Computed values

With r2SCAN+rVV10, we obtain for rhombohedral CO$_2$ (R-3c) an energy of formation of -1.37 eV per atom.

Calculations on monoclinic manganese iron cobalt arsenide MnFe$_3$CoAs$_4$ (Cm) with r2SCAN yield an energy of formation of -0.11 eV per atom.